According to r2SCAN+rVV10, the reaction O-SiMe3* + ZrCp(NMe2)3 → O-Zr(C5H5)(NMe2)2* + SiMe3(NMe2) (inhibitor's displacement; following O-H* + SiMe3(NMe2) → O-SiMe3* + HNMe2; the grafted Si is bonded to one O of the surface) on α-cristobalite SiO₂(101) with 4.9 single Si-OH groups per nm² (1.63 nm² slab cell) (remark: not checked against measurements; a lower path may exist; includes a rearrangement after desorption) has an overall reaction barrier, maximum energy rise from any state to a subsequent state, including product desorption of 2.19 eV.
At the rev-vdW-DF2//r2SCAN+rVV10 level, the etch step (*Si)SiH3 + H(g) → *Si• + SiH4(g) (H• breaking the last Si-Si back bond; once the site has reacted with 2 H2) on dimer-reconstructed Si(100)-(2×1) surface with each dimer atom capped by one H (lateral cell area of 1.18 nm²) (remark: r2SCAN+rVV10 missed its lab check on barriers; no saddle was found; semilocal DFT tends to lower or remove radicals' barriers) shows an overall activation energy with desorption included, taken as the largest climb from any state to a later one of 0.26 eV.